Calculated properties

Calculations on the fluorine-on-oxygen substitutional defect in amorphous indium-gallium-zinc oxide (In:Ga:Zn molar ratio of 2:3:1) (first shell of the O site before the defect is introduced: Ga at 1.87 Å, In at 2.12 and 2.14 Å) with HISS (remark: a learned potential made the glass; not checked against measurements; one site in one model) yield a Fermi level, counted upwards from the conduction band minimum, at which the ion takes two electrons and parts into a neutral O vacancy and a distant ion (charge +1) of 0.13 eV.
With DD-PBE0, we obtain for F_O in amorphous Ga-Zn oxide (Ga:Zn = 1:5) (first shell of the O site before the defect is introduced: Ga at 1.80 Å, Zn at 1.89 and 1.98 Å) (remark: a learned potential made the glass; not checked against measurements; one site in one model) a Fermi level, counted upwards from the conduction band minimum, at which the ion takes two electrons and parts into a neutral O vacancy and a distant ion (charge +1) of -0.07 eV.
With HISS, we obtain for F_O in amorphous In-Zn oxide (In:Zn = 2:1) (on a fourfold-coordinated O site with In neighbors at 2.10, 2.18, 2.26 and 2.26 Å in the defect-free host) (remark: a learned potential made the glass; not checked against measurements; one site in one model) a Fermi level, counted upwards from the conduction band minimum, at which the ion takes two electrons and parts into a neutral O vacancy and a distant ion (charge +1) of 0.49 eV.
With HSE06 hybrid DFT, we obtain for amorphous InGaZnO$_4$ (quenching rate = 270 K/ps) with one O atom replaced by F (first coordination shell of the O site before defect formation: Ga 1.90 Å, Zn 1.98 Å, Zn 2.05 Å, In 2.19 Å) (remark: a learned potential made the glass; not checked against measurements; one site in one model) a Fermi level, counted upwards from the conduction band minimum, at which the ion takes two electrons and parts into a neutral O vacancy and a distant ion (charge +1) of 0.63 eV.
Calculations on the chlorine-on-oxygen substitutional defect in amorphous indium-gallium-zinc oxide (In:Ga:Zn molar ratio of 1:4:1) (O site originally coordinated by two Ga at 1.83 and 1.87 Å and one In at 2.25 Å) with DD-PBE0 (remark: a learned potential made the glass; not checked against measurements; one site in one model) yield a Fermi level, counted upwards from the conduction band minimum, at which the ion takes two electrons and parts into a neutral O vacancy and a distant ion (charge +1) of -0.38 eV.
Calculations on the fluorine-on-oxygen substitutional defect in amorphous indium-gallium-zinc oxide (In:Ga:Zn molar ratio of 1:2:1) (site: O, original bonds: O–Ga 1.88 Å, O–Ga 1.93 Å, O–Ga 1.98 Å) with HISS (remark: a learned potential made the glass; not checked against measurements; one site in one model) yield a Fermi level, counted upwards from the conduction band minimum, at which the ion takes two electrons and parts into a neutral O vacancy and a distant ion (charge +1) of 0.51 eV.
With DD-PBE0, we obtain for F on O's site in amorphous In-Ga-Zn oxide (In:Ga:Zn = 3:2:1) (at an O site originally bonded to In at 2.08 Å, In at 2.13 Å, In at 2.27 Å) (remark: a learned potential made the glass; not checked against measurements; one site in one model) a Fermi level, counted upwards from the conduction band minimum, at which the ion takes two electrons and parts into a neutral O vacancy and a distant ion (charge +1) of 0.28 eV.
Calculations on the fluorine-on-oxygen substitutional defect in amorphous indium-gallium-zinc oxide (In:Ga:Zn molar ratio of 1:3:2) (O site, original bond lengths 1.89 Å (Ga) and 1.99, 1.99, 2.00 Å (Zn)) with HSE06 hybrid DFT (remark: a learned potential made the glass; not checked against measurements; one site in one model) yield a Fermi level, counted upwards from the conduction band minimum, at which the ion takes two electrons and parts into a neutral O vacancy and a distant ion (charge +1) of 0.62 eV.